[r2SCAN+D3(BJ)-ATM] Mo2TaS6 (Cm), atomically thin sheet, 2 layers: cleavage energy E_cl = 0.37 J m-2
[HSE06+D3] SnLa2I2 (P-3m1), atomically thin sheet, 2 layers: cleavage energy E_cl = 0.15 J m-2
[HSE06+D3] C2N2H5Cl (Cmc21), atomically thin sheet, 3 layers: cleavage energy E_cl = 0.29 J m-2
[vdW-DF-C09] Mn2GeBr6 (C2/m), atomically thin sheet, 2 layers: cleavage energy E_cl = 0.29 J m-2